Computed values

- AlH2(Me-amd) adsorbed on Al/Ni-terminated NiAl(110), Me-amd: N,N'-dimethylacetamidinate: r2SCAN+rVV10//rev-vdW-DF2 (remark: the same calculation in rev-vdW-DF2 missed its lab check) ΔE_ads (negative for stable adsorption) -2.62 eV, formation energy ΔEf with respect to solid aluminum and gaseous CH₄, NH₃ and H₂ 2.14 eV
- SiCl₄ on the bare palladium (111) surface, coverage 0.95 per nm², intact: vdW-DF2 (remark: the same calculation in r2SCAN+rVV10 missed its lab check; at best metastable, as a reacted form is lower in r2SCAN+rVV10) binding energy to the surface (negative if bound) 0.11 eV
- monoclinic Ge2 La1 Pt2 in P2₁/c, no. 14, r2SCAN structure, axes b < c < a: LAK + Boltzmann transport with a constant mean free path (remark: the same calculation in r2SCAN missed its lab check; so anisotropic that a polycrystal's value can lie far from the mean) Hall carrier concentration nH at 295 K (from the magnitude of the mean RH) 16.5 ×10²² cm⁻³, μ_Hall/ℓ (T = 295 K, MFP ℓ in nm) 0.177 cm2/V·s
- SiO2 on Si(110), Si atom (bonded to 4 O at 1.61 to 1.63 Å; 4.9 Å from the defect's centre; 5.0 Å into the amorphous SiO2 from the interface) at a Si dangling bond (backed by three O) (charge 0; spin moment 1 μB; 4.3 Å into the amorphous SiO2 from the interface) in a stack: HSE06 ΔSCF (remark: atoms' shifts narrowly missed their lab check; one small model of the interface; the mean of any spin-split line; the frozen core made Si's shifts 12% too large in test molecules; includes this model's interface dipole) Si 2p core-level binding-energy shift ΔEB from the average peak position inside the pristine silicon 3.96 eV
- product complex of the gas-phase protolysis Mo(N(CH3)2)4 + HCl → Mo(N(CH3)2)3Cl + HN(CH3)2, singlet: PBE0-D3(BJ)//ωB97X-D3(BJ) (remark: not checked against measurements) ΔH_298 with respect to the isolated reactants -108.7 kJ mol⁻¹
- CH3CCHC(CH2)O adsorbed on Mo(110): rev-vdW-DF2 net atoms-in-molecules (AIM) charge of the adsorbate -1.73 e, adsorption-induced work function shift Δφ for a surface area of 1.12 nm² per adsorbate -0.62 eV, top harmonic vibrational frequency of the adsorbed species 3057 cm⁻¹
- gas-phase reaction SnEt4 + H2O → SnEt3(OH) + C2H6: ωB97M(2)//PBE0-D3(BJ) (remark: not checked against measurements) heat of reaction at 298 K (ΔH, negative if exothermic) -55.6 kJ mol⁻¹
- substrate-free ZrO₂ film 4 cation layers thick, cut parallel to the (001) plane of the monoclinic P21/c crystal, with 2 H2O taken up on each face per 27 Å² cell: r2SCAN on r2SCAN+rVV10 geometries (remark: the same calculation in r2SCAN+rVV10 missed its lab check) surface formation energy (mean of both faces, relative to the crystal and free H2O at 0 K) -0.09 J/m^2, average adsorption energy E_ads per H₂O molecule, referenced to the clean slab (negative if favourable) -1.380 eV
- gaseous ZnCl2(NHMe2), name: dichloro(dimethylamine)zinc: ωB97M-V without VV10//ωB97X-D3(BJ) (remark: not checked against measurements) mean static electronic polarisability 13.0 Å³
- zinc-blende InP in F-43m, Cu on In's site, charge -2, no free-carrier scattering, 1e20 defects/cm³: r2SCAN + T-matrix and Boltzmann transport (remark: this method missed its lab check on dopants that give free carriers; the defect's scattering is probably a little low; the change in the bonds probably reaches beyond the atoms calculated) ⟨τph-def⁻¹⟩ at 0.5 THz 0.018 ns⁻¹, ⟨τph-def⁻¹⟩ at 1 THz 0.45 ns⁻¹, ⟨τph-def⁻¹⟩ at 1.5 THz 4.6 ns⁻¹, ⟨τph-def⁻¹⟩ at 2 THz 31 ns⁻¹, ⟨τph-def⁻¹⟩ at 3 THz 14 ns⁻¹
- the gas-phase reaction PdCp(allyl) + HF → Pd(allyl)F + CpH: transition-state theory on PBE0-D3(BJ) (remark: not checked against measurements; the saddle lies below the separated products; the barrier from the reactants' complex may be much higher) log10(k_obs/s⁻¹) under pseudo-first-order conditions, 100 Pa co-reactant, 200 °C -2.8, log10(k_obs/s⁻¹) under pseudo-first-order conditions, 100 Pa co-reactant, 300 °C -0.8, log10(k_obs/s⁻¹) under pseudo-first-order conditions, 100 Pa co-reactant, 400 °C 0.2
- adsorbed AlI(N(CH₃)₂)3 on the aluminum-terminated (110) surface of Al₃Ti: rev-vdW-DF2 net atoms-in-molecules (AIM) charge of the adsorbate -1.13 e, adsorption-induced work function shift Δφ for a surface area of 1.87 nm² per adsorbate -0.23 eV, top harmonic vibrational frequency of the adsorbed species 3071 cm⁻¹
- Mo in place of one Ti atom 4.2 Å below the Al-terminated γ-TiAl(110) surface, indices of the four-atom cell: rev-vdW-DF2 z(Mo) − z(top atoms of clean surface) -4.17 Å, off-site relaxation distance of molybdenum 0.01 Å, Mo–Ti nearest-neighbour distance 2.73 Å, Mo–Al nearest-neighbour distance 2.82 Å, q_Bader(Mo) -1.16 e, maximum host-atom displacement 0.07 Å
- amorphous InGaZnO_x (In/Ga/Zn molar ratio 1/3/6), O atom (bonded to 4 Zn; 3.12 Å from the defect) at interstitial H (charge -1; as H on metal; nearest metals Zn at 1.6 Å, Zn at 1.7 Å, Ga at 2.3 Å, Zn at 2.9 Å and Zn at 3.0 Å): HSE06 on r2SCAN geometries (remark: such values missed their lab check; a learned potential made the glass; usually not the lowest form at this charge) NQCC C_Q for ¹⁷O 2.46 MHz
- beta-Ga2O3 in C2/m, interstitial O next to interstitial O, charge +1, spin 1/2, about C1 symmetry, nucleus: Ga with 6 O at 1.92 to 2.08 Å, 2.94 Å from the atom with the most spin: PBEsol on HSE06 geometries (remark: this charge is never the stable one; the isotropic part lacks core polarization) isotropic hyperfine parameter a(⁶⁹Ga) -20.9 MHz, dipolar hyperfine coupling T(⁶⁹Ga) (A∥ = A_iso + 2T) 0.02 MHz
- amorphous InGaZnO_x (In/Ga/Zn molar ratio 4/2/3), O atom (bonded to 2 In, 1 Ga and 1 Zn at 1.92 to 2.29 Å), defect-free, quenched sample 5: r2SCAN (remark: such values missed their lab check; a learned potential made the glass) NQCC C_Q for ¹⁷O 3.69 MHz, η (EFG) 0.34
- zinc-blende GaAs in F-43m, Be on Ga's site next to interstitial H, charge 0, C3v symmetry, local vibrational mode: the 2nd highest of 4, 2-fold degenerate: HSE06 at r2SCAN's lattice harmonic vibrational frequency (64-site supercell, single k-point) 573 cm⁻¹
- wurtzite GaN with Gd on 8.33% of the cation sites, (0001) film at +2% biaxial strain, one quasi-random Ga44Gd4N48 cell: LDA (remark: not checked against measurements) vL along c at constant D 7.15 km s⁻¹
- reduced-density amorphous InGaZnO₄ (ρ = 5.24 g cm⁻³), O atom (neighbours Ga at 1.82 Å (which has 4 O), Zn at 1.94 Å (3 O), Zn at 1.96 Å (4 O); 2.62 Å from the defect) at interstitial H (charge -1; as H on metal; nearest metals Zn at 1.7 Å, Zn at 1.8 Å, Zn at 2.9 Å, In at 3.0 Å and Ga at 3.6 Å): HSE06 ΔSCF on r2SCAN geometries (remark: not checked against measurements; a learned potential made the glass; usually not the lowest form at this charge; includes a lasting rearrangement of the glass; without the cell's charged background, about 0.2 eV higher per unit of positive charge) O 1s binding energy relative to the average for oxygen in the defect-free film -0.77 eV
- Si (elemental silicon), In_Si-B_Si associate, in its lowest form at each charge: r2SCAN (remark: the spin is unsure) (0/-) thermodynamic transition level above the valence band edge 0.10 eV, pressure coefficient of the (0/-1) charge transition level with respect to the valence band edge -5 meV/GPa, ∂(E_CBM − ε(0/-1))/∂P -12 meV/GPa
- electron attachment to an isolated SiH(NH₂)₂ molecule with dissociation into neutral SiH(NH₂) and the NH₂⁻ anion: r2SCAN-D4//ωB97X-D3(BJ) (remark: not checked against measurements) minimum energy thermochemically required for the reaction at 0 K 2.37 eV
- clean ruthenium (0001) surface, reaction HfCp2Cl2 → Hf(C5H5)2Cl* + Cl* (HfCp2Cl2 = dichlorobis(cyclopentadienyl)hafnium) at a full inhibitor layer of butanethiol (bound by BuSH → C4H9S* + ½ H2; 5.7 per nm²), less one molecule per cell,, 1.57 nm² cell, gas at 10 Pa: transition-state theory on r2SCAN+rVV10 (remark: not checked against measurements; a product has no bond to the surface, and might desorb; its electronic state is in doubt; the product can fall back, so it assumes a further step that takes 1 s; with estimated vibrations) base-10 logarithm of the per-site net rate in s⁻¹ at 150 °C, assuming no competing reactions -22.4, base-10 logarithm of the per-site net rate in s⁻¹ at 250 °C, assuming no competing reactions -18.6, base-10 logarithm of the per-site net rate in s⁻¹ at 350 °C, assuming no competing reactions -17.2
- W cluster of 2 atoms on β-Si₃N₄(10-10) carrying 4.5 NH₂/nm² and 4.5 NH/nm², lowest form found, unreacted with the surface: PBEsol (remark: the same calculation in r2SCAN+rVV10 missed its lab check; may include a change of the surface itself) ΔE per atom relative to bulk metal 5.25 eV, per-atom atomisation energy of the adsorbed cluster into gas-phase atoms, leaving the clean slab 3.89 eV
- phosphorus-doped 2H-WSe₂ (P63/mmc) at a doping level of 5.0×10²⁰ atoms/cm³ (1.56% Se-site substitution), bulk layered crystal, periodic array of neutral dopants, at the undoped r2SCAN+rVV10 lattice, no spin-orbit coupling: LAK on r2SCAN+rVV10 geometries (remark: the same calculation in HSE06 missed its lab check) optical effective mass along c of the undoped host in the rigid-band approximation at the same hole concentration 1.08 mₑ, rigid-band in-plane (⊥ c) optical effective mass of the undoped host at the same hole density 0.754 mₑ